Simulation summary

With DFT (PBE), we obtain for BiI3 in No. 148 a density of 4.72 g/cm³, an energy above competing phases of -173 meV/atom and a cohesive energy of 2.10 eV/atom. In experiments on BiI3 (hexagonal, R-3), the density is 5.8 g/cm³ (298 K).

Calculations on Pt2CuCd in No. 123 (treated as non-magnetic) with DFT (r2SCAN) yield a density of 15.50 g/cm³, a cohesive energy of 4.36 eV/atom and a states at Fermi level of 0.362 per eV per atom.

Calculations on inverse spinel NiFe2O4 in Imma with DFT (r2SCAN) yield a density of 5.44 g/cm³ and a cohesive energy of 5.20 eV/atom. As measured, NiFe2O4 (Fd-3m) has a density of 5.38 g/cm³ (theoretical (fully dense) density).

Calculations on MgCo2Ge in No. 225 with DFT (r2SCAN) yield a density of 7.32 g/cm³, a cohesive energy of 3.79 eV/atom and a states at Fermi level of 0.211 per eV per atom.

Calculations on PdTaNbS6 in No. 8 with rev-vdW-DF2 yield a density of 5.47 g/cm³, an energy above competing phases of 0 meV/atom and a states at Fermi level of 0.15 per eV per atom.

With r2SCAN+U, we obtain for K3Sc2V2F13 in I4/mmm a density of 3.43 g/cm³ and an energy above competing phases of 40 meV/atom.

Calculations on Y2C6Te3 in No. 164 with r2SCAN+rVV10 yield a density of 4.59 g/cm³, an energy above competing phases of 50 meV/atom, a cohesive energy of 6.39 eV/atom and a states at Fermi level of 0.02 per eV per atom.

Calculations on Na2BO2(OH) in Pnma with DFT (r2SCAN) yield a density of 2.41 g/cm³, an energy above competing phases of -18 meV/atom and a cohesive energy of 4.78 eV/atom.

Calculations on AgRuF6 in No. 132 with r2SCAN+rVV10 yield a density of 5.00 g/cm³, an energy above competing phases of -80 meV/atom and a cohesive energy of 3.75 eV/atom.

With DFT (r2SCAN), we obtain for VNiPt in No. 44 a density of 13.15 g/cm³, a cohesive energy of 5.45 eV/atom and a states at Fermi level of 0.77 per eV per atom.

Calculations on NiVO(OH)4·H2O in P1 with DFT (PBEsol) yield a density of 3.59 g/cm³.

With DFT (PBE), we obtain for BaBr2 in No. 164 a density of 3.35 g/cm³, an energy above competing phases of 73 meV/atom and a cohesive energy of 3.74 eV/atom. In experiments on BaBr2 (C23, Pnma), the density is 4.781 g/cm³. In experiments on BaBr2 (Pnma), the cohesive energy is 4.04 eV per atom (heats of formation).